Simulation summary

Q: What does r2SCAN on HSE06 geometries give for Rh on Hf's site in monoclinic HfO2 [P21/c] (charge +2, spin 3/2, about C1 symmetry, nucleus: O with 1 Rh at 1.85 Å and 2 Hf at 2.25 to 2.45 Å, 1.85 Å from the atom with the most spin) (remark: a lower, rearranged state exists)?
A: The nuclear quadrupole coupling constant of ¹⁷O is -3.68 MHz and the net unpaired spin inside the atomic Voronoi polyhedron is 0.467 electrons.

Task: estimate the r2SCAN on HSE06 geometries result for Ag on Zn's site next to N on O's site in wurtzite ZnO [P63mc] (charge -1, spin 1/2, about C3v symmetry, nucleus: O with 4 Zn at 1.95 to 2.02 Å, 3.08 Å from the atom with the most spin, mean of 3 alike).
Answer: nuclear quadrupole coupling constant of ¹⁷O 0.51 MHz and net unpaired spin inside the atomic Voronoi polyhedron 0.019 electrons

Q: What does DD-PBE0 on HSE06 geometries give for a Ge-for-Zr substitution complexed with a C-for-O substitution in monoclinic ZrO₂ [P2₁/c] (charge +1, spin 1/2, on the O site with 4 Zr at a mean 2.21 Å, about C1 symmetry, nucleus: O with 3 Zr at 2.01 to 2.16 Å, 3.11 Å from the atom with the most spin) (remark: this charge is never the stable one; the sign means little, as η is near 1)?
A: The nuclear quadrupole coupling constant of ¹⁷O is 0.45 MHz.

Q: What does r2SCAN on HSE06 geometries give for Ca on Ga's site next to Zr on Ga's site in β-Ga2O3 [C2/m] (charge +1, spin 1/2, on the Ga site with 6 O at a mean 2.00 Å and the Ga site with 6 O at a mean 2.00 Å, about C1 symmetry, nucleus: O with 3 Ga at 1.86 to 1.95 Å, 2.74 Å from the atom with the most spin)?
A: The nuclear quadrupole coupling constant of ¹⁷O is 6.21 MHz and the net unpaired spin inside the atomic Voronoi polyhedron is 0.061 electrons.

Q: What does r2SCAN on HSE06 geometries give for a N-for-O substitution complexed with a N-for-O substitution in rock-salt MgO (charge -1, spin 1/2, about D2h symmetry, nucleus: O with 6 Mg at 2.07 to 2.11 Å, 3.02 Å from the atom with the most spin, mean of 4 alike)?
A: The nuclear quadrupole coupling constant of ¹⁷O is 0.43 MHz and the net unpaired spin inside the atomic Voronoi polyhedron is -0.001 electrons.

Q: What does r2SCAN on HSE06 geometries give for a K interstitial defect complexed with a Ga-for-Si substitution in α-quartz SiO₂ (charge +1, spin 1/2, about C1 symmetry, nucleus: O with 1 Si at 1.62 Å, 1 Ga at 1.81 Å and 1 K at 2.77 Å, 2.47 Å from the atom with the most spin) (remark: HSE06, which gave the structure, may spread the hole too far; the sign means little, as η is near 1)?
A: The nuclear quadrupole coupling constant of ¹⁷O is 4.65 MHz.

Task: estimate the r2SCAN on HSE06 geometries result for a Cu interstitial defect complexed with a Ca-for-Al substitution in sapphire (Al₂O₃) (charge +1, spin 1/2, about C1 symmetry, nucleus: O with 4 Al at 1.93 to 2.10 Å and 1 Cu at 2.02 Å, 2.02 Å from the atom with the most spin).
Answer: nuclear quadrupole coupling constant of ¹⁷O 1.88 MHz and net unpaired spin inside the atomic Voronoi polyhedron 0.035 electrons

Q: What does DD-PBE0 on HSE06 geometries give for a vacant Ge site complexed with an As-for-Ge substitution in tetragonal GeO₂ (charge -2, spin 1/2, about C1 symmetry, nucleus: O with 2 Ge at 1.77 Å, 2.79 Å from the atom with the most spin) (remark: the sign means little, as η is near 1)?
A: The nuclear quadrupole coupling constant of ¹⁷O is -6.97 MHz.

Task: estimate the DD-PBE0 on HSE06 geometries result for a vacant O site complexed with a Hf-for-La substitution in A-La₂O₃ (charge -3, spin 1, on the O site with 4 La at a mean 2.39 Å, about Cs symmetry, nucleus: O with 1 Hf at 2.04 Å and 3 La at 2.43 to 2.61 Å, 2.61 Å from the atom with the most spin) (remark: the ground state is unsure; the sign means little, as η is near 1).
Answer: nuclear quadrupole coupling constant of ¹⁷O -1.01 MHz

Task: estimate the r2SCAN on HSE06 geometries result for a N-for-O substitution complexed with a N-for-O substitution in cubic Y₂O₃ [Ia3̄] (charge +1, spin 1/2, about C2 symmetry, nucleus: O with 4 Y at 2.24 to 2.33 Å, 2.97 Å from the atom with the most spin, mean of 2 alike).
Answer: nuclear quadrupole coupling constant of ¹⁷O -1.21 MHz and net unpaired spin inside the atomic Voronoi polyhedron -0.002 electrons

Task: estimate the r2SCAN on HSE06 geometries result for a Ta-for-Hf substitution complexed with a Sc-for-Hf substitution in ordered Hf₀.₅Zr₀.₅O₂ [Pc] (polar orthorhombic phase, Hf and Zr in alternate (001) planes, charge -1, spin 1/2, about C1 symmetry, nucleus: O with 1 Ta at 2.13 Å, 2 Zr at 2.15 to 2.24 Å and 1 Hf at 2.25 Å, 2.13 Å from the atom with the most spin).
Answer: nuclear quadrupole coupling constant of ¹⁷O 0.89 MHz and net unpaired spin inside the atomic Voronoi polyhedron 0.038 electrons

Q: What does r2SCAN on HSE06 geometries give for a Si-on-Hf antisite defect complexed with a Si-on-Hf antisite defect in zircon-type HfSiO₄ (charge -1, spin 1/2, about C1 symmetry, nucleus: O with 2 Si at 1.68 to 1.79 Å and 1 Hf at 2.27 Å, 1.79 Å from the atom with the most spin) (remark: this charge is never the stable one)?
A: The nuclear quadrupole coupling constant of ¹⁷O is 4.43 MHz and the net unpaired spin inside the atomic Voronoi polyhedron is 0.049 electrons.